Crystal, Space group, Case, Theory, Result
AgNi5, "P4/mmm, #123", on the lattice of Ni5Cu, HSE, lowest q = 0 optical phonon frequency ν_opt (minus sign if imaginary) 93.34 cm^-1
KNa2Au3P2, R-3m, -, HSE, lowest q = 0 optical phonon frequency ν_opt (minus sign if imaginary) 31.71 cm^-1
trigonal AgC2N3, P3121, -, r²SCAN, "lowest q = 0 optical phonon frequency ν_opt (minus sign if imaginary) 10.94 cm^-1; mean clamped-ion dielectric constant 3.618; n_avg (long-wavelength limit, mean over directions) 1.902; linear birefringence (e-ray index minus o-ray index) 0.632"
Zn3Pt2Sc, "P6/mmm, #191", +1% biaxial strain in the (0001) plane, r²SCAN, lowest q = 0 optical phonon frequency ν_opt (minus sign if imaginary) 48.74 cm^-1
Sc6P3TeSe2, "C2/m, #12", -, PET-MAD-S 1.6 (machine-learned potential), lowest q = 0 optical phonon frequency ν_opt (minus sign if imaginary) 101.6 cm^-1
Ti2Si, "I4/mcm, #140", -, r²SCAN, lowest q = 0 optical phonon frequency ν_opt (minus sign if imaginary) 166.7 cm^-1
SnY2Se, "R-3m, #166", -, PET-OMat-S (machine-learned potential), lowest q = 0 optical phonon frequency ν_opt (minus sign if imaginary) 114.5 cm^-1
CsLaTe2, R3m, -, GGA-PBEsol, lowest q = 0 optical phonon frequency ν_opt (minus sign if imaginary) 49.31 cm^-1
Sc2InAlN4, Cmmm, -, GGA-PBEsol, lowest q = 0 optical phonon frequency ν_opt (minus sign if imaginary) 136.7 cm^-1
Re4S4Te3Se, "R3m, #160", -0.5% biaxial strain in the (0001) plane, PET-OMat-S (machine-learned potential), lowest q = 0 optical phonon frequency ν_opt (minus sign if imaginary) 87.94 cm^-1
MnFeNi10, C2/m, -, MEAM (force field), lowest q = 0 optical phonon frequency ν_opt (minus sign if imaginary) 137.5 cm^-1
L12-ordered Pt3Co, -, +3% biaxial strain in the (001) plane, MEAM (force field), lowest q = 0 optical phonon frequency ν_opt (minus sign if imaginary) 140.2 cm^-1
SnS2, Fd-3m, -3.6% uniaxial strain along [001], DFT-LDA, lowest q = 0 optical phonon frequency ν_opt (minus sign if imaginary) 57.28 cm^-1
Mg2Pb2S3Se, "R-3m, #166", on the lattice of Pb2Cd2S3Se, r²SCAN, lowest q = 0 optical phonon frequency ν_opt (minus sign if imaginary) 41.98 cm^-1
HfSi, "Cmcm, #63", -, HISS, lowest q = 0 optical phonon frequency ν_opt (minus sign if imaginary) 121.2 cm^-1
Cd3Mg3Se5Te, "P3m1, #156", "-2.4% uniaxial strain along [0001], other dimensions held", MACE-MPA-0 (machine-learned potential), lowest q = 0 optical phonon frequency ν_opt (minus sign if imaginary) 22.80 cm^-1
In2SnS, I-42d, -, GGA-PBEsol, "lowest q = 0 optical phonon frequency ν_opt (minus sign if imaginary) 36.73 cm^-1; isotropic average of the lattice thermal conductivity tensor at room temperature 3.458 W/mK; lattice thermal conductivity perpendicular to the c axis at room temperature 3.544 W/mK; c-axis lattice thermal conductivity at room temperature 3.285 W/mK; κ_l,avg (300 K, no isotope scattering) 3.482 W/mK"
PdPtLa2P2, "P-6m2, #187", "+2% biaxial strain in the (0001) plane, other dimensions held", GGA-PBEsol, lowest q = 0 optical phonon frequency ν_opt (minus sign if imaginary) 57.27 cm^-1
SnGe5P6, "Cm, #8", -, r2SCAN+D3(BJ), lowest q = 0 optical phonon frequency ν_opt (minus sign if imaginary) 70.71 cm^-1
Sn2Cd2S3Se, "Cm, #8", on the lattice of Pb2Sn2S3Se, GGA-PBEsol, lowest q = 0 optical phonon frequency ν_opt (minus sign if imaginary) 18.96 cm^-1
MgZn3Zr4Rh4, I4mm, "-2.4% uniaxial strain along [001], other dimensions held", r²SCAN, lowest q = 0 optical phonon frequency ν_opt (minus sign if imaginary) 55.16 cm^-1
CdI2-type SiS2, "P-3m1, #164", -, SevenNet-0+D3(BJ) (machine-learned potential), lowest q = 0 optical phonon frequency ν_opt (minus sign if imaginary) 169.5 cm^-1
SnTaS2Se2, "P3m1, #156", -, HSE06+D3(BJ), lowest q = 0 optical phonon frequency ν_opt (minus sign if imaginary) -60.20 cm^-1
RhLaSi2, "R-3m, #166", -, PET-OMAD-S (machine-learned potential), lowest q = 0 optical phonon frequency ν_opt (minus sign if imaginary) 121.6 cm^-1
K2Sb2STe2Se, P1, -, r²SCAN, "lowest q = 0 optical phonon frequency ν_opt (minus sign if imaginary) 28.54 cm^-1; mean clamped-ion dielectric constant 6.610; n_avg (long-wavelength limit, mean over directions) 2.571"
ordered PtS1.5Te0.5, "P3m1, #156", +1.5% biaxial strain in the (0001) plane, HSE06+D3(BJ), lowest q = 0 optical phonon frequency ν_opt (minus sign if imaginary) 52.18 cm^-1
WHf4, "I4/m, #87", -, r²SCAN, lowest q = 0 optical phonon frequency ν_opt (minus sign if imaginary) 52.26 cm^-1
Y2EuO4I, "P4/mmm, #123", -, GGA-PBEsol, lowest q = 0 optical phonon frequency ν_opt (minus sign if imaginary) 11.18 cm^-1
Al3Ca, "Fm-3m, #225", -, PET-OMAD-S (machine-learned potential), lowest q = 0 optical phonon frequency ν_opt (minus sign if imaginary) 188.2 cm^-1
MgCdZn2S4, P-42m, -, GGA-PBEsol, "lowest q = 0 optical phonon frequency ν_opt (minus sign if imaginary) 67.88 cm^-1; mean clamped-ion dielectric constant 5.612; isotropic average of the lattice thermal conductivity tensor at room temperature 11.48 W/mK; lattice thermal conductivity perpendicular to the c axis at room temperature 11.80 W/mK; c-axis lattice thermal conductivity at room temperature 10.83 W/mK; κ_l,avg (300 K, no isotope scattering) 12.09 W/mK"
AgCu2Al, I-4m2, -, PET-OMat-S (machine-learned potential), lowest q = 0 optical phonon frequency ν_opt (minus sign if imaginary) 87.99 cm^-1
MoTaN, "P4/nmm, #129", -, r²SCAN, lowest q = 0 optical phonon frequency ν_opt (minus sign if imaginary) 113.7 cm^-1